α-cristobalite SiO2(101) with 4.9 single silanols per nm², band of the symmetric Mo-Cl stretch of Cl bonded to Mo (one mode per cell) at the reacting site before the step O-MoCl4* + N2H4 → O-MoCl3(NHNH2)* + HCl (earlier: MoCl5 binds at O-H and loses Cl as HCl), 1.6 nm² cell | rev-vdW-DF2 (remark: such values missed their lab check in r2SCAN+rVV10) | wave number (harmonic): 391 cm⁻¹